With HSE, we obtain for a Ge$_\text{Al}$-Hf$_\text{Al}$ pair in α-aluminum oxide (defect charge -1, electron spin 1/2, point symmetry ~C3) a sum of Al atomic spin populations of 0.02 electrons, a sum of Ge atomic spin populations of 0.45 electrons, a sum of Hf atomic spin populations of 0.14 electrons and a sum of O atomic spin populations of 0.39 electrons.